First-principles data

rhombohedral ordered Sn1.5Ge1.5Pb (space group R3m) was studied in r2SCAN, where its N(E) within ~0.2 eV of E_F equals 0.104 states/eV per atom.
Fe4STe3 (space group P4mm) (+1.5% biaxial strain in the (001) plane) was studied in LDA, where its N(E) within ~0.2 eV of E_F equals 0.859 states/eV per atom, its spin polarization P close to the Fermi level equals 6.13 % and its maximum spin magnetic moment on a single atom equals 2.017 μ_B.
monoclinic Ag2STe2 (space group C2/m) (uniaxial [010] strain of +3%, laterally clamped) was studied in r2SCAN, where its N(E) within ~0.2 eV of E_F equals 0.459 states/eV per atom, its E_strain equals 4.409 meV atom⁻¹ and its tension-positive uniaxial stress equals 1.708 GPa.
Within HSE12, orthorhombic Ga4HfLuNi2 (space group Amm2) is found to have a N(E) within ~0.2 eV of E_F of 0.146 states/eV per atom.
ScNiGa (space group P-62m) (+1.5% uniaxial strain along [1-100]) was studied in r2SCAN (remark: doubtful), where its N(E) within ~0.2 eV of E_F equals 0.706 states/eV per atom and its E_strain equals 1.349 meV atom⁻¹.
tetragonal Al5Sr2Zn3 (space group P-4m2) was studied in r2SCAN-L (remark: doubtful), where its N(E) within ~0.2 eV of E_F equals 0.345 states/eV per atom.
Within HSE06+D3(BJ), monoclinic NbSe4W (space group Pm) is found to have a N(E) within ~0.2 eV of E_F of 0.306 states/eV per atom.
tetragonal La4Se3Sn (space group I4/mmm) (ε_[110] = -2.25%, uniaxial) was studied in AM05, where its N(E) within ~0.2 eV of E_F equals 0.451 states/eV per atom.
Within r2SCAN, trigonal GaInNSb (space group P3m1) (external pressure of 6 GPa) is found to have a N(E) within ~0.2 eV of E_F of 0.278 states/eV per atom.
Within WC, orthorhombic CNbV2 (space group Cmcm) is found to have a N(E) within ~0.2 eV of E_F of 0.520 states/eV per atom.
Within PBEsol+SOC, cubic NiPt7 (space group Fm-3m) (ε_[111] = -3%, uniaxial) is found to have a N(E) within ~0.2 eV of E_F of 1.507 states/eV per atom, a maximum spin magnetic moment on a single atom of 0.740 μ_B and a largest magnitude of the atomic orbital moment μ_L of 0.044 μ_B.
Within vdW-DF3-opt2, monoclinic AuIn4Pd2 (space group C2/m) is found to have a N(E) within ~0.2 eV of E_F of 0.407 states/eV per atom.
Within SCAN, rhombohedral AuBa2Ir (space group R3m) is found to have a N(E) within ~0.2 eV of E_F of 0.686 states/eV per atom and an average Fermi velocity of 2.362 10⁵ m/s.
Within LDA, CoO2Pd delafossite (uniaxial [0001] strain of +2%, laterally clamped) is found to have a N(E) within ~0.2 eV of E_F of 0.280 states/eV per atom and an average Fermi velocity of 3.332 10⁵ m/s.
Within HSE06, hexagonal As2Hf6Mn (space group P-62m) is found to have a N(E) within ~0.2 eV of E_F of 0.336 states/eV per atom, a spin polarization P close to the Fermi level of 24.58 % and a maximum spin magnetic moment on a single atom of 3.230 μ_B.
SrMnInP (space group P4/nmm) was studied in HSE06, where its N(E) within ~0.2 eV of E_F equals 0.341 states/eV per atom, its spin polarization P close to the Fermi level equals -37.50 % and its maximum spin magnetic moment on a single atom equals 4.380 μ_B.